Computed values

Q: What does r²SCAN give for a neutral Ta self-interstitial in TaNbP<sub>2</sub> (space group Cm) (calculated in a cell of 24 atoms)?
A: The theoretical HOMO-LUMO gap is 0.000 eV.

Task: estimate the PBE0@PBE result for N at the O position (site 4 of 4) in GeSi<sub>3</sub>O<sub>8</sub> (space group P2/m) (N doping level: 12.5%).
Answer: theoretical HOMO-LUMO gap 3.312 eV, net spin magnetic moment per cell 1 μ_B and largest on-site spin moment 0.296 μ_B

Q: What does LDA give for a neutral Mo interstitial in TaMo2ReS8 (space group Pmm2) (24-atom cell)?
A: The theoretical HOMO-LUMO gap is 0.000 eV.

Q: What does PBE+D3(BJ) give for a neutral vacancy on the Se sublattice (site 3 of 3) in Mo<sub>2</sub>Se<sub>3</sub>Te (space group P3m1) (calculated in a cell of 24 atoms)?
A: The theoretical HOMO-LUMO gap is 0.000 eV.

Task: estimate the PBE+D3(BJ) result for a neutral Sn self-interstitial in SnPtS<sub>2</sub>Se<sub>2</sub> (space group P3m1) (calculated in a cell of 24 atoms).
Answer: theoretical HOMO-LUMO gap 0.000 eV

Task: estimate the PBE+D3(BJ) result for CdZn<sub>2</sub>O<sub>3</sub> (space group P3m1).
Answer: theoretical HOMO-LUMO gap 0.084 eV

Task: estimate the GGA-PBE result for a neutral O vacancy (next to 6 Mg) in MgCdZnO3 (space group P-3m1) (48-atom cell) (remark: doubtful: the moment doesn't fit the electron count, so bands are partly filled on this k-mesh).
Answer: theoretical HOMO-LUMO gap 0.000 eV

Task: estimate the r²SCAN result for P substituting for Se (site 4 of 4) in CdHg4ZnSe6 (space group Cm) (4.17% P).
Answer: theoretical HOMO-LUMO gap 0.000 eV